DFT results

DFT (PBEsol) predicts that neutral H at an interstitial site (H_i) in Ge1 O8 Sn3 [#47] (24-atom cell, chemical potentials of the pure elements) has a defect formation enthalpy ΔHf of 0.3 eV. r²SCAN+D3(BJ)-ATM gives the neutral P self-interstitial (P_i) in Al1 As2 Ga3 P1 Sb1 [#1] (32-atom cell, chemical potentials of the pure elements) (remark: doubtful: it includes the strain energy of another functional's geometry) a defect formation enthalpy ΔHf of 2.7 eV. PBE+D3(BJ) gives a neutral I-on-Br antisite (next to 3 Sn) in Pb2SnBr2I4 [P3m1] (36-atom cell, from the pure elements) a defect formation enthalpy ΔHf of 0.3 eV. DFT (PBEsol) predicts that a neutral Cd vacancy (VCd) in Cd1 F6 Pt1 [#148] (32-atom cell, chemical potentials of the pure elements) has a defect formation enthalpy ΔHf of 5.6 eV. PET-OMAD-S (machine-learned potential) gives a neutral W vacancy in WMoC [I-4m2] (30-atom cell, from the pure elements) a defect formation enthalpy ΔHf of 2.7 eV. PET-OMat-S (machine-learned potential) gives a neutral S vacancy (site 4 of 4) in Pb5Sn2S4Se3 [C2] (28-atom cell, from the pure elements) a defect formation enthalpy ΔHf of 2.1 eV. DFT (PBEsol) predicts that a neutral Sn vacancy (site 3 of 3) in SiSn [Imm2] (30-atom cell, Si-rich) has a defect formation enthalpy ΔHf of 1.9 eV. DFT (PBE) gives a neutral Hf vacancy (VHf) (site 2 of 3) in C1 Hf5 N4 [#71] (30-atom cell, chemical potentials of the pure elements) (remark: doubtful: it includes the strain energy of another functional's geometry) a defect formation enthalpy ΔHf of 3.6 eV. PET-OMat-S (machine-learned potential) predicts that a neutral Zr vacancy (VZr) (site 2 of 2) in Al1 C2 Ga1 Zr4 [#187] (32-atom cell, chemical potentials of the pure elements) has a defect formation enthalpy ΔHf of 4.8 eV. r2SCAN meta-GGA gives neutral Li at an interstitial site (Li_i) in zinc-blende SnGe (germanium-rich, 32 atoms/cell) (remark: doubtful: it includes the strain energy of another functional's geometry) a defect formation enthalpy ΔHf of -0.2 eV. DFT (PBE) gives the neutral N self-interstitial (N_i) in Ge1 N8 Si5 [#82] (28-atom cell, chemical potentials of the pure elements) a defect formation enthalpy ΔHf of 4.5 eV. DFT (PBE) gives a neutral Li interstitial in MgH4O2Cl2 [C2/m] (36-atom cell, from the pure elements) a defect formation enthalpy ΔHf of 1.2 eV.